DFT results

tetragonal DyNbO₄, Dy vacancy by r2SCAN with HSE06 band edges (remark: further charges may be stable) → number of unpaired non-4f electrons (q = +3) 0.00, number of unpaired non-4f electrons (q = +2) 1, number of unpaired non-4f electrons (q = +1) 0.00, number of unpaired non-4f electrons (q = -1) 0.00, number of unpaired non-4f electrons (q = -2) 1, number of unpaired non-4f electrons (q = -3) 0.00
C1 Cl2 N2 Sr2 (C2/m, monoclinic), Gd at the Sr position by r2SCAN with HSE06 band edges (remark: further charges may be stable) → number of unpaired non-4f electrons (q = +1) 0.00, number of unpaired non-4f electrons (q = 0) 1
antifluorite K₂Te, Pm at the K position by r2SCAN+rVV10 with HSE06 band edges (remark: further charges may be stable) → number of unpaired non-4f electrons (q = +2) 0.00, number of unpaired non-4f electrons (q = +1) 1
monoclinic LaBO₃, Tm at the La position by r2SCAN with HSE06 band edges (remark: further charges may be stable) → number of unpaired non-4f electrons (q = +1) 1, number of unpaired non-4f electrons (q = 0) 0.00, number of unpaired non-4f electrons (q = -2) 0.00
Bi1 La1 O4 (C2/c, monoclinic), Pm at the La position by r2SCAN with HSE06 band edges → number of unpaired non-4f electrons (q = +4) 0.00, number of unpaired non-4f electrons (q = +3) 1, number of unpaired non-4f electrons (q = +2) 0.00, number of unpaired non-4f electrons (q = 0) 0.00
Na1 Pr1 Te2 (Fd3̄m, cubic), interstitial Pr by r2SCAN+rVV10 with HSE06 band edges (remark: further charges may be stable) → number of unpaired non-4f electrons (q = +2) 1, number of unpaired non-4f electrons (q = +1) 2
Ba1 Ga2 O8 Si2 (C2/c, monoclinic), Tb at the Ba position by r2SCAN with HSE06 band edges → number of unpaired non-4f electrons (q = +1) 0.00, number of unpaired non-4f electrons (q = 0) 1, number of unpaired non-4f electrons (q = -1) 0.00
Cu1 Er3 S7 Sn1 (P6₃, hexagonal), Er antisite on the Cu site by r2SCAN with HSE06 band edges → number of unpaired non-4f electrons (q = +2) 0.00, number of unpaired non-4f electrons (q = +1) 1, number of unpaired non-4f electrons (q = 0) 0.00